Calculated properties

With strained cells' stresses (r2SCAN), we obtain for MgZnSi₂As₄ (I4̄, tetragonal) (temperature: 600, bands: hse06, carriers: holes, doping: 19) a longitudinal elastic constant supplied to AMSET of 122 GPa.